DFT results

When CaIrO3-type Al₂O₃ is calculated with r²SCAN, the formation energy relative to the convex hull is 294 meV atom⁻¹, the cohesive energy is 6.16 eV/atom and the ρ is 4.14 g/cm3. When Al2O3 (phase not stated) is measured, the cohesive energy is 3060 kJ/mol (enthalpy of atomization) and the density is 3.9 g/cm³ (alumina).

We ran r²SCAN on InGeSbO₆ (space group P4₂nm) and found that its Pugh's ductility index (B/G) is 2.05, its speed of longitudinal sound waves is 7.24 km/s, its sound velocity vT (shear mode) is 3.94 km/s, its mean acoustic wave velocity is 4.39 km/s, its Debye temperature is 585 K and its minimal lattice thermal conductivity (k_min) is 1.7 W m⁻¹ K⁻¹.

We ran r²SCAN+rVV10 on the Mössbauer signal from 119Sn nuclei in CsSnI₃ (space group Pnma) and found that its Sn Mössbauer isomer shift with respect to CaSnO₃ or SnO₂ is 3.89 mm/s, its Sn quadrupole splitting is -0.07 mm/s, its EFG tensor eigenvalue Vzz for Sn is 0.81 ×10²¹ V/m² and its tin electric field gradient (EFG) asymmetry parameter is 0.67.

We ran r²SCAN+rVV10 on CsNaTlSb (space group R3m) and found that its conduction-band effective mass parallel to the ab plane is 0.34 mₑ and its electron effective mass along c is 0.58 mₑ.

When C₄H₄CuN₄O₆ (space group Pmna) is calculated with r²SCAN+rVV10, the density-of-states mass of conduction electrons is 22 mₑ, the effective DOS Nc (T = 300 K) is 2.6e+21 cm^-3, the spacing of the two lowest conduction bands in the spin channel of the CBM is 0.00 eV, the mh* is 28 mₑ, the hole DOS mass mdh is 8.9 mₑ and the 300 K effective density of valence-band states NV is 6.7e+20 cm^-3.

We ran r²SCAN+rVV10 on Zn₃PAt₃ (space group Pm) and found that its electron band mass is 0.14 mₑ.

When Pb₂BiAuTe₂S₃ (space group Pmmn) is calculated with r²SCAN+rVV10, the T_vis of a 10 nm film is 31 %, the spectral width of the indefinite-permittivity range is 0.22 eV and the average interband dielectric loss factor ε″ over the 800–2500 nm band is 8.7.

When BaLa₂VO₅ (space group Immm) is calculated with r²SCAN+U, the electron band mass is 1.20 mₑ.

We ran r²SCAN on La₂AuAl₆Si₄ (space group R-3m) and found that its stiffness coefficient c11 is 156 GPa, its stiffness coefficient c12 is 48.6 GPa, its stiffness coefficient c13 is 52.0 GPa, its stiffness coefficient c33 is 153 GPa, its stiffness coefficient c44 is 49.2 GPa and its stiffness coefficient c14 is 14.4 GPa.

When AgAsO₂ (space group C2) is calculated with r²SCAN+SOC, the energy separation of the spin-split valence bands is 2 meV and the conduction-band spin splitting is 34 meV.

When MnCo₂GaC (space group P4/mmm) is calculated with r²SCAN, the B0 is 144 GPa.

We ran r²SCAN+rVV10 on Ba₆Bi₄O (space group P4/mnc) and found that its electron band mass is 0.55 mₑ.